Simulation summary

## interstitial O defect in the near-interface region of a SiO2/4H-SiC(1-100) stack, d = 0.0 Å into 4H-SiC (interface 2), q = +1: 1 C + 1 Si bonded, q = -2: 2 Si bonded
r²SCAN results
remark: one site in one model; a metastable level in HSE06; its rebonding leaves an atom further out short of a bond; its depth differs with its charge; the same calculation in HSE06 missed its lab check
(0/-1) charge transition level above the VBM of 4H-SiC: 2.37 eV